First-principles data

[PET-OMat-S (machine-learned potential)] MgHg2Zn2S5 (No. 20): lowest optical phonon at the zone centre (negative if imaginary) = 22.23 cm⁻¹
[PET-OMat-S (machine-learned potential)] CoPt2Ni8 (No. 12), +0.5% (010) biaxial strain: energy relative to the unstrained cell = 0.429 meV/atom, mean in-plane stress, positive in tension = 1.145 GPa
[DFT (LDA)] In2CuMnS4 (No. 42): magnetic moment = 0.52 μB/atom
[DFT (r2SCAN)] Ni3Pt5Si4 (I-42m), I-42m order with 75% unlike pairs: volume = 14.3 Å³/atom
[rev-vdW-DF2] GeSbF5 (No. 1): volume = 16.0 Å³/atom
[WC] tetrataenite (FeNi), at 4 gigapascals: density of states within about 0.2 eV of the Fermi level = 0.641 states/eV per atom, mean Fermi velocity = 4.457 10⁵ m/s, spin polarisation near the Fermi level = -18.02 %, largest spin moment on one atom = 2.472 μB [lab value: Fe0.5Ni0.5 (alloy, Fm-3m) at ambient pressure: ordered moment 2.6 μB (for Fe, neutron diffraction and magnetometry)]
[DFT (r2SCAN)] TaMn2In (P4/mmm): magnetic moment = 1.35 μB/atom
[SCAN] Nb5MoPt4 (No. 123): density of states within about 0.2 eV of the Fermi level = 0.894 states/eV per atom
[rev-vdW-DF2] Ta2GaCl6 (No. 12) (remark: doubtful: a missing or small moment may come from starting with too little spin, or none): theoretical band gap = 0.00 eV
[DFT (r2SCAN)] Cd6S2SeTe3 (No. 12): mean distance from the Cd site to its 6 nearest neighbours = 2.915 Å
[MACE-MPA-0 (machine-learned potential)] Y8CoAg2 (No. 12): lowest optical phonon at the zone centre (negative if imaginary) = 21.26 cm⁻¹
[PET-OMat-S (machine-learned potential)] TiMn2B4 (Immm) (remark: without LO-TO splitting): highest zone-center phonon = 817 cm-1
[DFT (r2SCAN)] Zr4SnC2Se (No. 187), -0.75% (0001) biaxial strain: volume = 17.2 Å³/atom
[DFT-PBEsol] Tl4MnSnF12 (No. 166), +1% (0001) biaxial strain: magnetic moment = 0.17 μB/atom
[DFT (LDA)] BiCrCl6 (No. 5), parallel spins: largest spin moment on one atom = 2.733 μB
[DFT-PBEsol] Sn5Se7 (No. 12): volume = 26.0 Å³/atom